Relaxed structures from a DFT study of As on Si's site next to a vacancy of Si in SiC (P63mc)

They can include metastable forms and reference structures, such as a clean host or a free molecule. Learned potentials proposed many of the starting structures, and made any amorphous part.

A periodic cell (AsC200Si198, charge -3), relaxed in r2SCAN:
399
Lattice="15.3893 0 0 -7.6947 13.3275 0 0 0 20.1545" pbc="T T T"
Si 6.156 0.001 -0.001
Si 4.617 2.667 -0.001
Si 7.694 2.667 -0.001
Si 3.078 5.332 0
Si 6.155 5.331 0.001
Si 9.232 5.331 0.001
Si 1.54 7.996 -0.001
Si 4.617 7.997 0.001
Si 7.694 7.996 0.001
Si 10.771 7.996 0
Si -3.079 10.662 -0.001
Si 0 10.662 -0.001
Si 3.078 10.662 -0.001
Si 6.155 10.662 0.001
Si 9.232 10.661 0
C -0.001 -0.001 1.885
C 3.078 -0.001 1.885
C 6.155 0 1.887
C 9.232 -0.001 1.885
C 12.31 -0.001 1.885
C -1.54 2.665 1.882
C 1.539 2.666 1.885
C 4.617 2.666 1.888
C 7.693 2.666 1.888
C 10.771 2.666 1.885
C -3.079 5.332 1.885
C 0 5.332 1.885
C 3.078 5.332 1.89
C 6.155 5.331 1.891
C 9.232 5.332 1.89
C -4.619 7.997 1.888
C -1.54 7.998 1.885
C 1.539 7.997 1.888
C 4.616 7.997 1.891
C 7.694 7.996 1.891
C -6.156 10.661 1.888
C -3.079 10.662 1.887
C 0 10.662 1.887
C 3.077 10.661 1.887
C 6.155 10.661 1.89
Si -0.003 1.776 2.517
Si 3.078 1.776 2.517
Si 6.156 1.777 2.522
Si 9.233 1.776 2.52
Si 12.31 1.777 2.519
Si -1.541 4.441 2.517
Si 1.538 4.442 2.518
Si 4.616 4.442 2.524
Si 7.695 4.442 2.525
Si 10.772 4.442 2.523
Si -3.079 7.109 2.52
Si -0.001 7.11 2.517
Si 3.077 7.108 2.524
Si 6.155 7.108 2.525
Si 9.233 7.107 2.525
Si -4.618 9.773 2.523
Si -1.54 9.774 2.521
Si 1.539 9.774 2.522
Si 4.616 9.775 2.525
Si 7.694 9.774 2.525
Si -6.156 12.438 2.52
Si -3.078 12.439 2.521
Si 0 12.439 2.521
Si 3.076 12.439 2.52
Si 6.155 12.44 2.523
C -0.002 1.777 4.405
C 3.081 1.774 4.409
C 6.155 1.777 4.415
C 9.23 1.775 4.407
C 12.309 1.776 4.405
C -1.54 4.442 4.405
C 1.538 4.442 4.412
C 4.615 4.442 4.418
C 7.695 4.442 4.418
C 10.772 4.442 4.412
C -3.079 7.111 4.407
C -0.001 7.113 4.409
C 3.077 7.107 4.418
C 6.155 7.108 4.418
C 9.233 7.107 4.418
C -4.617 9.774 4.415
C -1.539 9.775 4.413
C 1.538 9.774 4.415
C 4.616 9.774 4.418
C 7.694 9.774 4.418
C -6.154 12.437 4.407
C -3.077 12.439 4.413
C -0.002 12.438 4.413
C 3.074 12.437 4.407
C 6.155 12.44 4.412
Si 0.002 0 5.045
Si 6.156 0 5.043
Si 9.234 0.001 5.044
Si 12.307 0.002 5.046
Si 1.537 2.658 5.023
Si 4.617 2.664 5.044
Si 7.697 2.664 5.046
Si 10.771 2.661 5.046
Si 13.845 2.663 5.041
Si -3.077 5.333 5.045
Si -0.008 5.334 5.023
Si 3.075 5.33 5.048
Si 6.157 5.33 5.047
Si -4.616 7.996 5.047
Si -1.543 7.998 5.042
Si 1.537 7.998 5.044
Si 4.616 7.998 5.047
Si 7.696 7.997 5.047
Si -6.156 10.664 5.047
Si -3.079 10.662 5.042
Si -0.001 10.663 5.043
Si 3.077 10.666 5.046
Si -4.618 13.324 5.042
Si 9.238 5.328 5.051
Si 6.155 10.668 5.051
C 0.01 0 6.909
C 6.155 -0.001 6.927
C 12.297 0 6.907
C 1.567 2.639 6.901
C 13.813 2.644 6.91
C 4.617 2.663 6.927
C 7.694 2.665 6.928
C 10.764 2.653 6.907
C -3.073 5.34 6.909
C 3.073 5.328 6.935
C 6.155 5.33 6.931
C 9.237 5.328 6.934
C -0.009 5.369 6.901
C -4.617 7.996 6.929
C -1.539 8.004 6.925
C 1.537 7.999 6.927
C 4.615 7.997 6.931
C 7.694 7.997 6.931
C -6.157 10.663 6.929
C -3.078 10.663 6.927
C -0.001 10.663 6.927
C 3.077 10.663 6.928
C 6.154 10.667 6.934
C -4.611 13.324 6.925
C 1.534 13.325 6.926
Si 1.533 0.865 7.568
Si 4.617 0.886 7.565
Si 7.698 0.888 7.564
Si 10.779 0.893 7.564
Si 13.842 0.857 7.62
Si 6.16 3.55 7.566
Si 9.248 3.545 7.58
As -0.007 3.55 7.63
Si 3.087 3.552 7.584
Si 12.279 3.563 7.62
Si -1.562 6.227 7.568
Si 1.542 6.229 7.584
Si 4.616 6.219 7.568
Si 7.7 6.217 7.567
Si 10.783 6.211 7.58
Si -3.081 8.886 7.564
Si -0.003 8.887 7.565
Si 3.076 8.891 7.566
Si 6.156 8.892 7.567
Si 9.236 8.887 7.566
Si -4.618 11.548 7.564
Si -1.539 11.551 7.562
Si 1.54 11.554 7.564
Si 4.616 11.568 7.58
Si 7.692 11.565 7.58
C 13.852 0.69 9.377
C 1.542 0.883 9.45
C 10.77 0.887 9.449
C 0.165 3.65 9.427
C 12.14 3.656 9.377
C -1.542 6.226 9.45
C 4.62 0.885 9.457
C 7.691 0.885 9.456
C 3.109 3.542 9.466
C 9.201 3.542 9.466
C 6.155 3.552 9.457
C 4.616 6.22 9.458
C 7.694 6.22 9.458
C 1.544 6.253 9.466
C 10.766 6.256 9.466
C -3.078 8.891 9.456
C -0.002 8.891 9.457
C 3.075 8.886 9.457
C 6.155 8.885 9.458
C 9.235 8.886 9.457
C -4.612 11.549 9.456
C 1.534 11.55 9.456
C 4.59 11.529 9.466
C 7.722 11.527 9.466
C -1.539 11.551 9.456
Si 3.067 0.004 10.075
Si 6.158 0 10.077
Si 9.249 0.009 10.073
Si 12.354 0.029 10.057
Si 15.343 0.022 10.06
Si 1.517 2.669 10.074
Si 4.625 2.665 10.081
Si 7.692 2.666 10.079
Si 10.818 2.688 10.057
Si -0.008 5.311 10.074
Si 3.068 5.326 10.077
Si 6.157 5.329 10.076
Si 9.247 5.323 10.071
Si 12.307 5.28 10.06
Si -1.541 7.986 10.075
Si 1.542 8.004 10.081
Si 4.616 7.999 10.076
Si 7.696 7.998 10.075
Si 10.768 8 10.079
Si -3.078 10.662 10.077
Si 0.001 10.664 10.077
Si 3.077 10.66 10.079
Si 6.155 10.678 10.071
Si 9.234 10.657 10.079
C 0.001 -0.001 11.966
C 3.078 0 11.968
C 6.156 -0.001 11.969
C 9.234 0.001 11.967
C 12.31 0 11.965
C 1.54 2.665 11.967
C 4.62 2.662 11.972
C 7.691 2.662 11.972
C 10.772 2.665 11.965
C -3.078 5.333 11.966
C 0 5.333 11.967
C 3.076 5.331 11.97
C 6.156 5.33 11.968
C 9.235 5.33 11.968
C -4.616 8.002 11.972
C -1.539 7.997 11.968
C 1.537 8.001 11.972
C 4.616 7.997 11.968
C 7.695 7.997 11.968
C -6.151 10.661 11.972
C -3.077 10.663 11.969
C -0.001 10.663 11.969
C 3.073 10.661 11.972
C 6.156 10.664 11.968
C -1.538 2.666 12.154
Si -0.044 1.798 12.572
Si 3.065 1.782 12.59
Si 6.157 1.778 12.597
Si 9.25 1.784 12.586
Si 12.352 1.801 12.569
Si -1.543 4.394 12.572
Si 1.524 4.434 12.587
Si 4.613 4.441 12.592
Si 7.701 4.441 12.591
Si 10.788 4.433 12.584
Si -3.078 7.091 12.588
Si -0.002 7.095 12.59
Si 3.075 7.106 12.592
Si 6.156 7.109 12.591
Si 9.237 7.104 12.591
Si -4.618 9.773 12.597
Si -1.539 9.77 12.593
Si 1.54 9.775 12.597
Si 4.618 9.78 12.591
Si 7.693 9.779 12.591
Si -6.17 12.448 12.588
Si -3.082 12.441 12.593
Si 0.005 12.442 12.593
Si 3.092 12.45 12.586
Si 6.155 12.458 12.584
C 0.029 1.761 14.509
C 3.083 1.776 14.494
C 6.155 1.776 14.497
C 9.228 1.776 14.493
C 12.283 1.761 14.509
C 1.536 4.441 14.496
C 4.616 4.443 14.494
C 7.695 4.443 14.493
C 10.775 4.441 14.496
C -1.539 4.476 14.509
C -3.08 7.114 14.493
C 0.002 7.114 14.494
C 3.077 7.108 14.494
C 6.155 7.108 14.492
C 9.233 7.108 14.493
C -4.616 9.774 14.497
C -1.539 9.775 14.494
C 1.538 9.774 14.497
C 4.617 9.774 14.493
C 7.694 9.774 14.493
C -6.152 12.435 14.493
C -3.077 12.439 14.494
C -0.001 12.439 14.494
C 3.074 12.435 14.493
C 6.156 12.442 14.496
Si -1.539 2.666 15.047
Si 0.005 0.007 15.112
Si 3.075 0.001 15.109
Si 6.156 0 15.111
Si 9.237 0.002 15.108
Si 12.306 0.008 15.111
Si 1.535 2.657 15.113
Si 4.615 2.664 15.11
Si 7.697 2.664 15.11
Si 10.776 2.658 15.111
Si -3.07 5.333 15.112
Si -0.01 5.332 15.113
Si 3.071 5.327 15.109
Si 6.156 5.33 15.11
Si 9.241 5.327 15.109
Si -4.615 7.996 15.11
Si -1.54 7.994 15.109
Si 1.536 7.996 15.11
Si 4.616 7.998 15.11
Si 7.696 7.998 15.11
Si -6.156 10.665 15.11
Si -3.078 10.662 15.111
Si -0.001 10.663 15.111
Si 3.077 10.666 15.11
Si 6.156 10.671 15.109
C 3.077 0 17.005
C 6.155 0 17.006
C 9.233 0 17.005
C -1.539 2.666 16.987
C 1.543 2.669 17.011
C 4.617 2.667 17.006
C 7.694 2.667 17.006
C 10.768 2.668 17.011
C 0.004 5.334 17.011
C 3.079 5.332 17.006
C 6.155 5.332 17.005
C 9.232 5.332 17.006
C 12.306 5.334 17.011
C -1.539 7.997 17.005
C 1.54 7.997 17.006
C 4.617 7.996 17.005
C 7.694 7.996 17.005
C 10.771 7.996 17.006
C -3.078 10.662 17.006
C -0.001 10.662 17.006
C 3.078 10.661 17.006
C 6.155 10.66 17.006
C 9.232 10.661 17.006
C 4.616 13.322 17.011
C 7.694 13.322 17.011
Si 1.535 0.89 17.631
Si 4.615 0.889 17.632
Si 7.696 0.89 17.631
Si 10.775 0.891 17.631
Si 13.85 0.895 17.623
Si -0.006 3.551 17.623
Si 3.076 3.555 17.634
Si 6.156 3.554 17.632
Si 9.235 3.555 17.634
Si 12.316 3.551 17.623
Si -1.54 6.216 17.631
Si 1.538 6.218 17.634
Si 4.616 6.219 17.632
Si 7.695 6.219 17.632
Si 10.772 6.218 17.634
Si -3.079 8.884 17.632
Si 0 8.884 17.632
Si 3.077 8.886 17.632
Si 6.155 8.886 17.632
Si 9.233 8.885 17.632
Si -4.619 11.551 17.632
Si -1.539 11.551 17.633
Si 1.54 11.552 17.631
Si 4.618 11.552 17.634
Si 7.692 11.552 17.634
C 1.539 0.888 19.531
C 4.617 0.889 19.53
C 7.694 0.889 19.53
C 10.771 0.888 19.53
C 13.85 0.889 19.527
C -0.001 3.554 19.528
C 3.079 3.556 19.533
C 6.155 3.555 19.531
C 9.231 3.556 19.533
C 12.311 3.554 19.527
C -1.54 6.22 19.531
C 1.541 6.22 19.533
C 4.617 6.22 19.532
C 7.693 6.22 19.532
C 10.77 6.22 19.533
C -3.079 8.885 19.53
C 0 8.885 19.53
C 3.078 8.885 19.531
C 6.155 8.884 19.532
C 9.232 8.885 19.531
C 4.617 11.548 19.533
C 7.694 11.548 19.533
C -4.618 11.55 19.53
C -1.539 11.551 19.531
C 1.539 11.55 19.53
Si -1.54 2.665 20.149
Si 1.537 2.666 20.15
Si -0.001 5.33 20.15
Si 3.076 0 20.152
Si 9.234 0.001 20.152
Si 12.312 0.001 20.151
Si 15.387 0 20.151
Si 10.773 2.666 20.151
Si 12.31 5.329 20.151
Si -1.54 7.996 20.152
